Formula & Space group & Theory & Remark & Result \\
\hline
tetragonal tungsten bronze K$_2$LaNb$_5$O$_{15}$ & No. 127 & DFT-r2SCAN & - & pressure coefficient of the band gap dE_g/dP 14.0 meV/GPa; calculated hydrostatic deformation potential of the gap (dE_g/dlnV) -2.34 eV; calculated hydrostatic deformation potential of the lowest direct gap (dE/d ln V) -1.70 eV; bulk modulus −V(∂P/∂V) 167 GPa \\
La$_2$AgGaSe$_5$ & No. 36 & r2SCAN+rVV10 & - & pressure coefficient of the band gap dE_g/dP -22.8 meV/GPa; calculated hydrostatic deformation potential of the gap (dE_g/dlnV) 1.37 eV; calculated hydrostatic deformation potential of the lowest direct gap (dE/d ln V) 1.04 eV; bulk modulus −V(∂P/∂V) 59.8 GPa \\
CdGa$_4$As$_4$S & No. 160 & DFT-r2SCAN & - & pressure coefficient of the band gap dE_g/dP 98.4 meV/GPa; calculated hydrostatic deformation potential of the gap (dE_g/dlnV) -6.85 eV; calculated hydrostatic deformation potential of the lowest direct gap (dE/d ln V) -6.85 eV; bulk modulus −V(∂P/∂V) 69.6 GPa \\
NaCr$_5$Se$_8$ & No. 12 & DFT-r2SCAN & - & pressure coefficient of the band gap dE_g/dP -34.6 meV/GPa; calculated hydrostatic deformation potential of the gap (dE_g/dlnV) 1.70 eV; calculated hydrostatic deformation potential of the lowest direct gap (dE/d ln V) 1.54 eV; d ln M/d ln V 0.37; bulk modulus −V(∂P/∂V) 49.1 GPa \\
Ba$_2$SmInSe$_5$ & No. 36 & r2SCAN+rVV10 & 4f levels left out & pressure coefficient of the band gap dE_g/dP -17.2 meV/GPa; calculated hydrostatic deformation potential of the gap (dE_g/dlnV) 0.67 eV; calculated hydrostatic deformation potential of the lowest direct gap (dE/d ln V) 0.67 eV; bulk modulus −V(∂P/∂V) 39.2 GPa \\
C$_{18}$H$_{16}$Cl$_2$N$_4$O$_2$S$_2$ & No. 2 & r2SCAN+rVV10 & - & pressure coefficient of the band gap dE_g/dP -77.2 meV/GPa; calculated hydrostatic deformation potential of the gap (dE_g/dlnV) 0.94 eV; calculated hydrostatic deformation potential of the lowest direct gap (dE/d ln V) 0.84 eV; bulk modulus −V(∂P/∂V) 12.2 GPa \\
BaTiTeO6 & P312 & DFT-r2SCAN & - & pressure coefficient of the band gap dE_g/dP 8.2 meV/GPa; calculated hydrostatic deformation potential of the gap (dE_g/dlnV) -0.74 eV; calculated hydrostatic deformation potential of the lowest direct gap (dE/d ln V) -0.74 eV; bulk modulus −V(∂P/∂V) 89.6 GPa \\
strontium aluminate & No. 173 & DFT-r2SCAN & - & pressure coefficient of the band gap dE_g/dP 56.2 meV/GPa; calculated hydrostatic deformation potential of the gap (dE_g/dlnV) -4.88 eV; calculated hydrostatic deformation potential of the lowest direct gap (dE/d ln V) -4.88 eV; bulk modulus −V(∂P/∂V) 86.9 GPa \\
manganese phosphorus trisulfide & No. 162 & r2SCAN+rVV10 & - & pressure coefficient of the band gap dE_g/dP -90.9 meV/GPa; calculated hydrostatic deformation potential of the gap (dE_g/dlnV) 2.20 eV; calculated hydrostatic deformation potential of the lowest direct gap (dE/d ln V) 2.09 eV; d ln M/d ln V 0.08; bulk modulus −V(∂P/∂V) 24.2 GPa \\
Zn$_2$OS & No. 122 & DFT-r2SCAN & - & pressure coefficient of the band gap dE_g/dP 31.9 meV/GPa; calculated hydrostatic deformation potential of the gap (dE_g/dlnV) -3.45 eV; calculated hydrostatic deformation potential of the lowest direct gap (dE/d ln V) -3.45 eV; bulk modulus −V(∂P/∂V) 108 GPa \\
ZnNiPdF$_6$ & No. 163 & r2SCAN+U & - & pressure coefficient of the band gap dE_g/dP -0.2 meV/GPa; calculated hydrostatic deformation potential of the gap (dE_g/dlnV) 0.02 eV; calculated hydrostatic deformation potential of the lowest direct gap (dE/d ln V) -1.96 eV; d ln M/d ln V 0.03; bulk modulus −V(∂P/∂V) 98.8 GPa \\
C$_6$H$_6$CuIN$_2$O & No. 14 & r2SCAN+rVV10 & - & pressure coefficient of the band gap dE_g/dP -37.7 meV/GPa; calculated hydrostatic deformation potential of the gap (dE_g/dlnV) 0.64 eV; calculated hydrostatic deformation potential of the lowest direct gap (dE/d ln V) 0.65 eV; bulk modulus −V(∂P/∂V) 17.1 GPa \\
As2S5 & Fdd2 & r2SCAN+rVV10 & - & pressure coefficient of the band gap dE_g/dP -228 meV/GPa; calculated hydrostatic deformation potential of the gap (dE_g/dlnV) 2.17 eV; calculated hydrostatic deformation potential of the lowest direct gap (dE/d ln V) 0.17 eV; bulk modulus −V(∂P/∂V) 9.5 GPa \\
LiMg4Os2H13 & P63/mmc & DFT-r2SCAN & - & pressure coefficient of the band gap dE_g/dP 18.1 meV/GPa; calculated hydrostatic deformation potential of the gap (dE_g/dlnV) -1.24 eV; calculated hydrostatic deformation potential of the lowest direct gap (dE/d ln V) -1.24 eV; bulk modulus −V(∂P/∂V) 68.4 GPa \\
K2S3O6 & Pnma & DFT-r2SCAN & - & pressure coefficient of the band gap dE_g/dP -34.4 meV/GPa; calculated hydrostatic deformation potential of the gap (dE_g/dlnV) 0.61 eV; calculated hydrostatic deformation potential of the lowest direct gap (dE/d ln V) 0.61 eV; bulk modulus −V(∂P/∂V) 17.8 GPa \\
C$_{11}$H$_{17}$N$_3$O$_3$ & No. 7 & r2SCAN+rVV10 & - & pressure coefficient of the band gap dE_g/dP -75.3 meV/GPa; calculated hydrostatic deformation potential of the gap (dE_g/dlnV) 1.06 eV; calculated hydrostatic deformation potential of the lowest direct gap (dE/d ln V) 0.97 eV; bulk modulus −V(∂P/∂V) 14.0 GPa \\
SnNbF$_6$ & No. 12 & DFT-r2SCAN & - & pressure coefficient of the band gap dE_g/dP -62.8 meV/GPa; calculated hydrostatic deformation potential of the gap (dE_g/dlnV) 0.55 eV; calculated hydrostatic deformation potential of the lowest direct gap (dE/d ln V) -0.07 eV; d ln M/d ln V 0.03; bulk modulus −V(∂P/∂V) 8.7 GPa \\
YAgS$_2$ & No. 156 & DFT-r2SCAN & - & pressure coefficient of the band gap dE_g/dP -31.2 meV/GPa; calculated hydrostatic deformation potential of the gap (dE_g/dlnV) 2.05 eV; calculated hydrostatic deformation potential of the lowest direct gap (dE/d ln V) -2.17 eV; bulk modulus −V(∂P/∂V) 65.7 GPa \\
Rb$_2$Cu$_2$ZrTe$_4$ & No. 21 & r2SCAN+rVV10 & - & pressure coefficient of the band gap dE_g/dP -90.0 meV/GPa; calculated hydrostatic deformation potential of the gap (dE_g/dlnV) 2.44 eV; calculated hydrostatic deformation potential of the lowest direct gap (dE/d ln V) 1.36 eV; bulk modulus −V(∂P/∂V) 27.1 GPa \\
Sb3AsTe6 & P21/m & r2SCAN+rVV10 & - & pressure coefficient of the band gap dE_g/dP 33.1 meV/GPa; calculated hydrostatic deformation potential of the gap (dE_g/dlnV) -0.74 eV; calculated hydrostatic deformation potential of the lowest direct gap (dE/d ln V) 0.38 eV; bulk modulus −V(∂P/∂V) 22.4 GPa \\
Ca$_2$CoScO$_6$ & No. 14 & r2SCAN+U & - & pressure coefficient of the band gap dE_g/dP 1.8 meV/GPa; calculated hydrostatic deformation potential of the gap (dE_g/dlnV) -0.29 eV; calculated hydrostatic deformation potential of the lowest direct gap (dE/d ln V) -0.29 eV; d ln M/d ln V 0.92; bulk modulus −V(∂P/∂V) 166 GPa \\
LaCuSe$_2$ & No. 14 & DFT-r2SCAN & - & pressure coefficient of the band gap dE_g/dP -1.4 meV/GPa; calculated hydrostatic deformation potential of the gap (dE_g/dlnV) 0.09 eV; calculated hydrostatic deformation potential of the lowest direct gap (dE/d ln V) 0.09 eV; bulk modulus −V(∂P/∂V) 62.3 GPa \\
stannum indium sulfide & No. 160 & DFT-r2SCAN & - & pressure coefficient of the band gap dE_g/dP 76.3 meV/GPa; calculated hydrostatic deformation potential of the gap (dE_g/dlnV) -4.27 eV; calculated hydrostatic deformation potential of the lowest direct gap (dE/d ln V) -4.38 eV; bulk modulus −V(∂P/∂V) 55.9 GPa \\
Cd2P3I & C2/c & DFT-r2SCAN & - & pressure coefficient of the band gap dE_g/dP 20.3 meV/GPa; calculated hydrostatic deformation potential of the gap (dE_g/dlnV) -1.04 eV; calculated hydrostatic deformation potential of the lowest direct gap (dE/d ln V) -1.17 eV; bulk modulus −V(∂P/∂V) 51.4 GPa \\